Formula & Symmetry & Functional & Remark & Result \\
\hline
AlAsO$_3$ & R$\bar{3}$ & r2SCAN & - & net spin moment 0.00 μ_B/atom \\
tetradymite (Bi$_2$Te$_2$S) & - & Boltzmann equation in r²SCAN+rVV10 & - & fraction of the phonon thermal conductivity carried by interband tunneling at 300 K (r2SCAN BTE) 5.23 %; κ$_{ph}$ anisotropy ratio (max/min, 300 K, r2SCAN-BTE) 3.48; lattice thermal conductivity along the least conductive direction at 300 K (BTE, r2SCAN) 0.78 W/mK; mean ratio of phonon line width to phonon frequency at 300 K (DFT-BTE, r2SCAN) 2.85 %; directionally averaged lattice thermal conductivity κ$_L$ at 300 K from the r2SCAN phonon BTE 2.08 W/mK \\
(0001)-oriented ordered Mg$_{0.125}$Cd$_{0.875}$O surface & P3m1 & r2SCAN & may be polar & specific surface energy 1.15 J/m^2 \\
NbLiK$_2$Se$_4$ & Fddd & r²SCAN+rVV10 & - & cell volume per atom 29.7 Å^3/atom \\
K2AlF5 & P4/mmm & Boltzmann equation in r²SCAN & - & mode-averaged phonon linewidth normalized by frequency at 300 K with the r2SCAN meta-GGA 8.4 % \\
SnMgAg$_2$S$_4$ & P$\bar{4}$2m & HSE06 with spin-orbit coupling where it matters, at 300 K & - & hole density-of-states effective mass (HSE06) 1.59 m₀ \\
ordered Cd$_{0.5}$Zn$_{0.5}$Te & I$\bar{4}$2d & TASK & - & computed bandgap energy 2.17 eV \\
MgGeAs$_2$ & I$\bar{4}$2d & HSE06 & - & computed bandgap energy 1.51 eV \\